BaZnO₂ (Cmcm) by r2SCAN (remark: doubtful: two programs disagree under PBEsol) -> longest distance from Ba to its first shell of neighbours 2.786 Å
Cs₂BaCd₂Se₄ (C2/m), +3.6% uniaxial strain along [100] by r2SCAN -> longest distance from Ba to its first shell of neighbours 3.928 Å, mean transverse strain -0.567 %
Ba₂Cu₃AgO₄ (C2/m), at 1.5 GPa by HSE06 -> longest distance from Ba to its first shell of neighbours 2.977 Å, change in volume -2.344 %
Tl2BaSn2Te4 (C2/m), -3% uniaxial strain along [010] by r2SCAN -> longest distance from Ba to its first shell of neighbours 3.490 Å, mean transverse strain 0.835 %